Calculated properties

amorphous In-Ga oxide (In:Ga = 1:1), nearest metal to an H on metal at an O vacancy holding one H (charge +1) | HSE06 ΔSCF on r²SCAN geometries (remark: not checked against measurements; a learned potential made the glass; some sites aren't minima in HSE06; some sites include a lasting rearrangement of the glass) | 1σ of the In 3d CLS (N = 7 sites with In as that atom): 0.25 eV
amorphous mixed oxide of indium, gallium and zinc in the atomic proportions 4:2:3, metal with a share of the trapped electrons at interstitial H (charge -1; with two electrons trapped on metals) | LAK ΔSCF on r²SCAN geometries (remark: not checked against measurements; a learned potential made the glass; most sites may ionize in a larger cell; some sites include a lasting rearrangement of the glass; most sites are probably less stable than at charge +1) | 1σ of the In 3d CLS (N = 30 sites with In as that atom): 0.29 eV
amorphous In-Ga-Zn oxide (In:Ga:Zn = 3:2:1), metal atom (of those within 4 Å) whose 1s level changes most at an O vacancy (charge +2) | r²SCAN ΔSCF (remark: not checked against measurements; a learned potential made the glass; some sites aren't minima in HSE06; some sites include a lasting rearrangement of the glass) | 1σ of the In 3d CLS (N = 18 sites with In as that atom): 0.17 eV
amorphous In-Zn oxide (In:Zn = 2:1), nearest metal to an H on metal at an O vacancy holding one H (charge -1; with two electrons trapped on metals) | HSE06 ΔSCF on r²SCAN geometries (remark: not checked against measurements; a learned potential made the glass; most sites may ionize in a larger cell; some sites aren't minima in HSE06; some sites include a lasting rearrangement of the glass; most sites are probably less stable than at charge +1) | 1σ of the In 3d CLS (N = 12 sites with In as that atom): 0.21 eV | 1σ of the Zn 2p CLS (N = 8 sites with Zn as that atom): 0.13 eV